Calculated properties

| Compound | Symmetry | Theory | Magnetic moment per atom [μB per atom] |
|---|---|---|---|
| stibioclaudetite (SbAsO₃) | - | r2SCAN+D4 | 0.00 |
| Th₂ZnSi₃ (thorium zinc silicide) | P6̄m2 | DFT (r2SCAN) | 0.00 |